Q: What does transition-state theory on optB88-vdW//r2SCAN+rVV10 give for RuO4 adsorbed on a full inhibitor layer of acetic acid (bound by AcOH + OH* → C2H3O2* + H2O; 0.7 per nm²) on methylated amorphous SiO2 with 2.8 Si-CH3/nm² and 1.4 OH/nm² (model of SiOCH) (1.45 nm² surface unit cell, gas-phase pressure of 10 Pa) (remark: not checked against measurements; one patch of a glass that a learned potential made; the slab may have a lower form; with estimated vibrations)?
A: The log10 of the equilibrium fractional coverage by the intact molecule, ignoring reactions (250 °C) is -5.5.

Q: What does PBEsol ΔSCF on r2SCAN geometries give for a Mo atom (bonded to 3 Al at 2.63 to 3.09 Å and 10 Mo at 2.68 to 3.23 Å; in the electrode's outer plane) in a stack of Mo(110)/a-Al2O3/Mo(110) (remark: atoms' shifts narrowly missed their lab check; one small model of the interface; the stack has a lower, rebuilt form)?
A: The core-level Mo 3d5/2 binding energy (from the Fermi level, calibrated to one measured line) is 227.96 eV, the core-level Mo 3d binding-energy shift (relative to the mean line inside the electrode) is -0.17 eV, the initial-state part of the Mo 3d shift (relative to the mean line inside the electrode) is -0.16 eV and the final-state (screening) part of the Mo 3d shift (relative to the mean line inside the electrode) is -0.01 eV.

Task: estimate the RPBE//r2SCAN+rVV10 result for the reaction Sb (adatom) + As (top layer) → Sb (top layer) + As (adatom) (incorporation of an adatom) on clean AlAs (110) (1.36 nm² surface cell) (remark: not checked against measurements).
Answer: incorporation energy (negative if favourable) 0.50 eV

Q: What does r2SCAN on HSE06 geometries give for a P_{Al} center in alpha-Al2O3 (charge state -3, total spin 1/2, approximate point group C1) (remark: this charge is never the stable one)?
A: The net spin on all the Al atoms is 0.06 electrons, the net spin on all the O atoms is 0.37 electrons and the net spin on all the P atoms is 0.57 electrons.

Q: What does HSE06 give for t-phase ZrO2 (P42/nmc) with 12.5 cation % Si filled layer by layer into adjacent cation planes stacked along [100] of the polar phase (fully relaxed Zr28Si4O64 supercell) (remark: not checked against measurements; the tetragonal cell is distorted, and is tetragonal only on average)?
A: The shortest edge of the pseudocubic cell is 5.082 Å, the middle edge of the pseudocubic cell is 5.093 Å and the longest edge of the pseudocubic cell is 5.163 Å.

Q: What does ωB97M-V//PBE0-D3(BJ) give for the gas-phase reaction TiCp2Cl2 + H2 → TiCpHCl2 + CpH (remark: not checked against measurements)?
A: The reaction enthalpy at 298 K is 104.1 kJ/mol, the Gibbs energy of reaction at 298 K and 1 bar is 81 kJ/mol, the Gibbs energy of reaction at 500 K and 1 bar is 66 kJ/mol and the Gibbs energy of reaction at 700 K and 1 bar is 53 kJ/mol.

Q: What does ωB97M-V/C-PCM//B3LYP-D4 give for the aqueous cleavage of the Si-N bond of SiF3-N(SiH3)2 (a cluster model of silicon nitride) by water (helped by F⁻) (3 further explicit waters, etchant at 1 mol/L, associative path) (remark: this method missed its lab check; no saddle was found, so a constrained structure stands in for it; in ωB97M-V/SMD it lies below a neighboring minimum, so is no barrier from that side)?
A: The Gibbs energy of the first transition state relative to the separated reactants (Si-F forms, 25 °C) is 32.8 kJ/mol.

Task: estimate the r2SCAN on r2SCAN+rVV10 geometries result for a surface O atom (bonded to Ga, Zn and In, and to Zr of the adsorbate; 1.7 Å below the adsorbate-free surface's top heavy atom) beside intact adsorbed ZrCl4 on bare a-InGaZnO4 surface (areal coverage of 0.86 per square nanometer) (remark: one small patch, and a learned potential made the glass).
Answer: Bader charge of O (ground state) -1.32 e and Bader charge of O (with the core hole, counting its charge) -0.83 e

Q: What does scalar-relativistic Hartree-Fock give for a pair of neutral Ti and Tl atoms in vacuum (lowest electronic state found, relative to the separated-atom limit) (remark: not checked against measurements; lacks spin-orbit coupling, which matters here)?
A: The interaction energy (1.6 Å apart) is 20.45 eV, the interaction energy (1.8 Å apart) is 10.02 eV, the interaction energy (2 Å apart) is 4.761 eV, the interaction energy (2.2 Å apart) is 2.163 eV and the interaction energy (2.4 Å apart) is 0.942 eV.

Task: estimate the r2SCAN with a full core hole result for an O atom (neighbours Ga at 1.89 Å (which has 4 O), Zn at 1.91 Å (4 O), In at 2.13 Å (5 O); 2.3 Å from the defect) at an O vacancy (charge +2; the missing O was bonded to 1 In, 1 Ga and 1 Zn; nearest metals In at 2.3 Å, Zn at 2.5 Å, Ga at 2.7 Å, In at 3.4 Å and In at 3.5 Å) in amorphous phase of In-Ga-Zn-O with 1:1:4 cation stoichiometry (1 eV broadening, energies calibrated against the measured ZnO peak) (remark: not checked against measurements; a learned potential made the glass).
Answer: peak cross-section of the O K-edge absorption (1st of 3 peaks) 1.01 Mb, peak cross-section of the O K-edge absorption (2nd of 3 peaks) 0.77 Mb and peak cross-section of the O K-edge absorption (3rd of 3 peaks) 0.47 Mb

Task: estimate the r2SCAN result for Al0.67Sc0.33N (wurtzite), Ga content 25% of cation sites (σ = 0, Al20Sc16Ga12N48 SQS (one configuration), homogeneous P reversal, wurtzite → h-BN-like → inverted wurtzite).
Answer: spontaneous polarization (half the charge switched along c) 114.3 μC/cm²

Task: estimate the PBE0-D3(BJ)//ωB97X-D3(BJ) result for the gas-phase dissociative electron attachment e⁻ + CuCp(PF3) → Cu(PF3)⁻ + Cp (remark: not checked against measurements).
Answer: thermochemical threshold energy at 0 K 2.39 eV

Task: estimate the r2SCAN on r2SCAN+rVV10 geometries result for a C atom (in C4H10Al; bonded to 2 H, C and Al; C-C 1.53 Å, C-Al 1.98 Å) of reacted AlEt3 (split into C4H10Al (on Co) and C2H5 (on Co)) on clean Co(0001) surface (areal coverage of 1.19 per square nanometer) (remark: other products may be lower).
Answer: Bader charge of C (ground state) -0.65 e

Task: estimate the r2SCAN result for a free-standing 1.07 nm thick (100) film of Cu (Fm-3m) (at 300 K, for charge transport in the [001] direction in a slab of 6 atomic planes) (remark: not checked against measurements).
Answer: ballistic conductance per width 14.1 G₀/nm, ballistic conductance per cross-sectional area 1.02 ×10¹⁵ S/m², ratio to the bulk's ballistic conductance per area 0.918 and ratio to the bulk's conductivity (at the same constant relaxation time) 0.861

Task: estimate the r2SCAN+rVV10 result for tetragonal (P42/nmc) ZrO2 with Ca on 6.25% of the cation sites and W on 6.25% of the cation sites (stress-free, one quasi-random Zr28Ca2W2O64 cell).
Answer: effective coordination number of O 3.1 and mean bond length of O 2.117 Å

Q: What does r2SCAN+rVV10 give for the reaction Si-O + H2O → Si-OH + H-O of one molecule with one Si-O bond in glassy La2Si2O7 (lowest among the bonds of this kind examined) (remark: this method missed its lab check on reaction energies; a learned potential made the glass; the search is unsure in glasses with a metal)?
A: The reaction energy (from the free gas and the empty glass, negative if favourable) is -1.39 eV.

Q: What does r2SCAN-D4//ωB97X-D3(BJ) give for dissociative ionization of gas-phase IrCl(PF3) by electron impact to give Ir(PF3)⁺ + Cl + 2e⁻ (remark: not checked against measurements)?
A: The thermochemical threshold energy at 0 K is 11.80 eV.

Task: estimate the scalar-relativistic r2SCAN result for a pair of neutral Mo and Te atoms in vacuum (lowest electronic state found, relative to the separated-atom limit) (remark: not checked against measurements).
Answer: interaction energy (0.35 Å apart) 8491.8 eV, interaction energy (0.4 Å apart) 5833.0 eV, interaction energy (0.45 Å apart) 4193.1 eV, interaction energy (0.5 Å apart) 3118.3 eV, interaction energy (0.6 Å apart) 1794.8 eV and interaction energy (0.7 Å apart) 1038.7 eV

Q: What does r2SCAN give for self-trapped holes (a peroxide at charge +2) in amorphous In-Ga-Zn oxide (In:Ga:Zn = 4:1:1) (charge +2, as a peroxide ion, with O bonded to In at 2.23 Å, In at 2.35 Å, In at 2.40 Å, and O bonded to Zn at 2.01 Å, In at 2.41 Å) (remark: a learned potential made the glass)?
A: The O-O bond length is 1.494 Å, the highest harmonic wavenumber of the defect's atoms, with the host held is 826 cm-1 and the mean Bader charge of that O is -0.71 e.

Q: What does r2SCAN give for an O atom (neighbours Ga at 1.90 Å (which has 4 O), Ga at 1.93 Å (4 O), Zn at 1.99 Å (3 O), Zn at 2.20 Å (4 O); 2.45 Å from the defect) at an O vacancy holding two H (charge +1; as two H on metals; the missing O was bonded to 2 Ga and 1 Zn; nearest metals Ga at 2.0 Å, Zn at 2.0 Å, Ga at 2.4 Å, Zn at 3.1 Å and Ga at 3.2 Å) in non-crystalline Ga-Zn oxide of metal composition Ga:Zn = 1:1 (remark: a learned potential made the glass; the structure isn't a minimum in HSE06; this form is never the stable one in HSE06)?
A: The isotropic ¹⁷O hyperfine coupling is -48.2 MHz, the principal ¹⁷O hyperfine value (smallest in size) is -39.0 MHz, the principal ¹⁷O hyperfine value (middle in size) is -39.2 MHz and the principal ¹⁷O hyperfine value (largest in size) is -66.3 MHz.

Task: estimate the r2SCAN+rVV10 result for tetragonal Hf0.5Zr0.5O2 in P42/nmc with Si at 6.25% of the cation sites and uncompensated O vacancies at 1.56% of the O sites (fully relaxed, single Hf15Zr15Si2O63 SQS) (remark: the tetragonal cell is distorted, and is tetragonal only on average).
Answer: effective coordination number of Si 4.0, mean bond length of Si 1.672 Å, effective coordination number of Hf 6.4, mean bond length of Hf 2.127 Å, effective coordination number of Zr 6.4 and mean bond length of Zr 2.142 Å

Q: What does HSE06 give for N on O's site in amorphous In-Ga-Zn oxide (In:Ga:Zn = 1:2:1) (at an O site originally bonded to Ga at 1.84 Å, Zn at 1.92 Å, In at 2.10 Å) (remark: a learned potential made the glass; not checked against measurements, and a related check on crystals missed; one site in one model; includes a lasting rearrangement of the glass)?
A: The reaction energy of filling the O vacancy (negative if favourable) (from ½N2, charge 0 when empty and -1 when filled, Fermi level at the conduction band minimum) is -0.01 eV and the reaction energy of filling the O vacancy (negative if favourable) (from ½N2, charge +2 when empty and -1 when filled, Fermi level at the conduction band minimum) is -0.09 eV.

Q: What does r2SCAN + Boltzmann transport with a constant mean free path give for Zr5Pb3Si (P6_3/mcm) (geometry optimized at the r²SCAN level) (remark: this method missed its lab check; the mean Hall coefficient's sign depends on the scattering that is assumed; the bands' parts of the mean Hall coefficient nearly cancel, so unequal scattering could change even its sign)?
A: The ordinary weak-field Hall coefficient at 295 K (negative if electron-like) (field along a) is -0.187 ×10⁻¹⁰ m³/C, the ordinary weak-field Hall coefficient at 295 K (negative if electron-like) (field along c) is 4.21 ×10⁻¹⁰ m³/C and the ordinary weak-field Hall coefficient at 295 K (negative if electron-like) (averaged over directions) is 1.28 ×10⁻¹⁰ m³/C.

Task: estimate the scalar-relativistic r2SCAN result for a pair of neutral As and Zr atoms in vacuum (lowest electronic state found, relative to the separated-atom limit) (remark: not checked against measurements; r2SCAN's free Zr atom has a configuration that isn't the lowest in CCSD(T)).
Answer: interaction energy (1 Å apart) 159.4 eV, interaction energy (1.1 Å apart) 104.3 eV, interaction energy (1.2 Å apart) 67.97 eV, interaction energy (1.3 Å apart) 44.28 eV, interaction energy (1.4 Å apart) 28.80 eV and interaction energy (1.5 Å apart) 17.93 eV

Q: What does PBE0-D3(BJ)//ωB97X-D3(BJ) give for the gas-phase dissociative electron attachment e⁻ + Mo(EtCp)(CO)2(NO) → Mo(CO)2(NO) + EtCp⁻ (remark: not checked against measurements; the double hybrid and the other functionals disagree)?
A: The thermochemical threshold energy at 0 K is 3.32 eV.

Q: What does r2SCAN give for an In atom (bonded to 5 O; to 6 O without the defect; 2.46 Å from the defect) at an O vacancy holding one H (charge +1; as H on metal; the missing O was bonded to 2 In and 2 Zn; nearest metals Zn at 1.9 Å, In at 2.1 Å, In at 2.5 Å, Zn at 3.0 Å and Ga at 3.4 Å) in amorphous phase of In-Ga-Zn-O with 1:1:2 cation stoichiometry (remark: such values missed their lab check, which had only other elements; a learned potential made the glass)?
A: The quadrupole coupling C_Q of ¹¹⁵In is -250 MHz and the field-gradient asymmetry η is 0.81.

Q: What does r2SCAN give for O on C's site in C (Fd-3m) (charge -2)?
A: The distance from O to C (the 2 nearest C) is 1.37 Å, the stretching force constant between O and C (the 2 nearest C) is 20.6 eV/Å², the distance from O to C (the 3rd to 4th nearest C) is 2.12 Å and the stretching force constant between O and C (the 3rd to 4th nearest C) is 9.9 eV/Å².

Task: estimate the ωB97M-V//PBE0-D3(BJ) result for the gas-phase reaction CH3Cl → CH3 + Cl.
Answer: bond dissociation enthalpy at 298 K 353.4 kJ/mol, Gibbs energy of reaction at 298 K and 1 bar 316 kJ/mol, Gibbs energy of reaction at 500 K and 1 bar 290 kJ/mol and Gibbs energy of reaction at 700 K and 1 bar 262 kJ/mol

Task: estimate the r2SCAN+rVV10 result for the band of the N-N stretch of NH bonded to Al and N (mixed with the skeletal bend at Al bonded to four N; one mode per cell) at the reacting site after the step N2H4(g) → N2H3* + H* (at two bonded surface atoms (bare Al and bare N)) on clean AlN(10-10) (cell area 1.2 nm²) (remark: the product may have lower forms).
Answer: mean length of the stretching bonds 1.475 Å, Cartesian force constant between the bond's two atoms (along the bond) 15.6 eV/Å² and share of the named motion in the band 63 %

Q: What does rev-vdW-DF2 give for the decomposition of adsorbed SiBr2I to adsorbed SiBr2 and adsorbed I on the silicon-terminated (10-11) face of hexagonal MoSi2 (remark: the surface itself rearranges)?
A: The Si-I distance in the transition state (breaking bond) is 3.04 Å, the magnitude of the transition state's imaginary frequency (rigid slab) is 109 cm-1, the net Bader charge on the adsorbate in the transition state is -0.42 e and the zero-point correction to the forward barrier is -0.01 eV.

Q: What does PBEsol ΔSCF on r2SCAN+rVV10 geometries give for a Si atom (bonded to N and 3 C; one of 2 alike) of intact adsorbed SiMe3(NHSiMe3) on (2×2) phase of fcc-site O on Ir(111) at 1/4 ML coverage (areal coverage of 0.98 per square nanometer) (remark: not checked against measurements)?
A: The core-level Si 2p3/2 binding-energy shift (relative to Si bonded to N and 3 C in gaseous SiMe3(NHSiMe3), after adding the adsorbate-free surface's work function) is -0.42 eV.

Task: estimate the r2SCAN+rVV10//rev-vdW-DF2 result for Mo(NH)Cl2* dissociation to MoCl2* + NH* on β-Mo2N(001) (Mo/N termination) (remark: this method puts whole depositions too far uphill).
Answer: reaction energy (each species adsorbed separately) -0.03 eV